Simulation summary

With r2SCAN+rVV10//rev-vdW-DF2, we obtain for the reaction RuO4* → RuO3* + O* on Ru(0001) precovered with 11.8 H per nm² (1.02 nm² cell) (remark: the same calculation in rev-vdW-DF2 missed its lab check on clean surfaces' barriers; the clean surface's value is doubtful) an energy of the transition state less that on the clean surface, both relative to the gas of 1.52 eV.
With rev-vdW-DF2//r2SCAN+rVV10, we obtain for the reaction O-H* + Ru(EtCp)2 → O-Ru(EtCp)* + EtCpH (Ru(EtCp)2 = bis(ethylcyclopentadienyl)ruthenium) at a full inhibitor layer of benzotriazole (bound by benzotriazole + OH* → C6H4N3* + H2O; 2.1 per nm²), less one molecule per cell, on amorphous SiO2 with 4.1 OH per nm² (1.45 nm² cell) (remark: not checked against measurements; one patch of a glass that a learned potential made; the reference layer relaxed to a lower form; the slab has a lower form) a transition-state energy (relative to the separated reactants) of 0.83 eV, an activation barrier (from the adsorbed state) of 1.64 eV, a reaction energy (from the separated reactants to the adsorbed products) of 0.23 eV and a reaction energy (from the separated reactants to the separated products) of 1.54 eV.
With r2SCAN meta-GGA, we obtain for an In atom (bonded to 5 O at 2.05 to 2.29 Å) in amorphous InGaZnO4 with a low mass density of 4.75 g cm⁻³ (quenched sample no. 4, free of defects) (remark: such values missed their lab check, which had only other elements; a learned potential made the glass) a quadrupole coupling C_Q of ¹¹⁵In of 353 MHz and a field-gradient asymmetry η of 0.12.
With r2SCAN+rVV10, we obtain for the reaction O-[C4H12NSi]* + Hf(NMe2)4 → O-Hf(NMe2)3* + [C4H12NSi]NMe2 (Hf(NMe2)4 = tetrakis(dimethylamido)hafnium) at a full inhibitor layer of bis(dimethylamino)dimethylsilane (bound by SiMe2(NMe2)2 + H* → SiC4H12N* + C2H7N; 1.7 per nm²), less one molecule per cell, on amorphous HfO2 with 6.7 OH per 100 Å² of surface (supercell area of 1.19 nm²) (remark: not checked against measurements; one patch of a glass that a learned potential made; other bonds change too; the separated products may be too high) a reaction energy (from the separated reactants to the separated products) of -0.28 eV.
With r2SCAN+rVV10, we obtain for Si2H6 adsorbed on fluorinated α-Al2O3(0001), with 15.3 bridging F per nm² (coverage 0.73 per nm², intact) (remark: some Bader basins are ill defined) a net Bader charge on the adsorbate of 0.02 e.
With r2SCAN meta-GGA, we obtain for Pt on Si's site at the perfect 60° dislocation in Si (Fd-3m) (Burgers vector 1/2⟨110⟩, line along ⟨110⟩, glide plane (111), core structure: glide set, with a 5/7 ring and its core atoms paired along the line, one defect per 15.4 Å of line) (remark: not checked against measurements) a transition level above the bulk valence band (+1/0, in the bulk) of 0.25 eV and a transition level above the bulk valence band (0/-1, in the bulk) of 0.66 eV.
Calculations on tricarbonyl(2,3-dimethylbutadiene)ruthenium adsorbed on a full inhibitor layer of butylphosphonic acid (bound by BuPO3H2 → PC4H10O3* + ½ H2; 5.4 per nm²), less one molecule per cell, on Cu(111) (clean surface) (supercell area of 1.48 nm²) with transition-state theory on optB88-vdW//r2SCAN+rVV10 (remark: not checked against measurements; the reference layer relaxed to a lower form; with estimated vibrations) yield a log10 of the rate constant of molecular desorption in s⁻¹ (150 °C) of 12.2.
Calculations on the reaction C6H6N* + H2 → aniline + H* at a full inhibitor layer of aniline (bound by aniline + OH* → C6H6N* + H2O; 4.2 per nm²) on native copper oxide modeled as Cu2O(100) with 5.6 bridging OH nm⁻² (supercell area of 1.43 nm²) with r2SCAN+rVV10 yield a zero-point correction to the transition-state energy (relative to the separated reactants) of 0.08 eV.
With rev-vdW-DF2, we obtain for single Ni atom on freestanding 1H-TaS2 monolayer with one S vacancy in the top S layer (remark: the same calculation in r2SCAN+rVV10 missed its lab check) a binding energy (at its deepest site, against the free atom, positive if bound) of 4.44 eV, an energy relative to the free atom (at the transition state for passing through) of -2.32 eV, an energy relative to bulk Ni (at its deepest site) of 0.44 eV, an energy relative to bulk Ni (at the transition state for passing through) of 2.55 eV, an energy relative to an adatom on the pristine sheet (at its deepest site) of -0.13 eV and an energy relative to an adatom on the pristine sheet (at the transition state for passing through) of 1.98 eV.
With r2SCAN ΔSCF, we obtain for C on Si's site next to a vacancy of N in beta-Si3N4 (P63/m) (charge +1, on the N site with 3 Si at 1.73 Å, atom: Si with 3 N at 1.74 to 1.76 Å, 1.6 Å from the defect) (remark: such values missed their lab check; the frozen core may make Si's shifts 10 to 20% too large) a core-level Si 2p binding-energy shift (relative to the perfect crystal) of -0.01 eV, an initial-state part of the Si 2p shift (relative to the perfect crystal) of 0.46 eV and a final-state (screening) part of the Si 2p shift (relative to the perfect crystal) of -0.47 eV.
Calculations on anatase TiO2 with 1 Ga for Ti and 1 Cl for O in 16 formula units (lowest arrangement found, stress-free, space group P1, the ideal anatase cell's axes a ≤ b, single domain at 0 K and fixed strain) with r2SCAN+rVV10 with PBEsol's Born charges and ε∞ (remark: this method missed its lab check; the cell is polar, so this may be a frozen ferroelectric's response) yield a permittivity between fields of ±1 MV/cm (along b) of 57.8, a polarization induced by 1 MV/cm (along b, in the stiffer sense) of 4.98 μC/cm², an energy density stored at 1 MV/cm (along b, in the stiffer sense) of 2.47 J/cm³, a polarization induced by 1 MV/cm (along b, in the softer sense) of 5.08 μC/cm² and an energy density stored at 1 MV/cm (along b, in the softer sense) of 2.54 J/cm³.
With PBEsol (partly with r2SCAN force constants) + T-matrix and Boltzmann transport, we obtain for Au_C in diamond (C) (defect conc. 1E20/cm³, zero charge, 3 unpaired e⁻) (remark: the same calculation in r2SCAN missed its lab check; leaves out scattering by the defect's spin or reorientation; from a small supercell, whose images affect the defect strongly) a reduction of the lattice thermal conductivity at 300 K of 80 % and an added thermal resistivity at 300 K of 1.8 m K/kW.
Calculations on layer of B adatoms on the (111) surface of Mo (A = 1.2 nm²) with rev-vdW-DF2 yield a mean formation energy per adsorbate (0.8 per nm², against BH3(g) and H2(g)) of -1.20 eV, a mean formation energy per adsorbate (2.5 per nm², against BH3(g) and H2(g)) of -1.91 eV, a mean formation energy per adsorbate (8.3 per nm², against BH3(g) and H2(g)) of -1.80 eV, a mean formation energy per adsorbate (11.6 per nm², against BH3(g) and H2(g)) of -1.78 eV, a mean formation energy per adsorbate (17.5 per nm², against BH3(g) and H2(g)) of -1.68 eV and a mean formation energy per adsorbate (23.3 per nm², against BH3(g) and H2(g)) of -1.61 eV.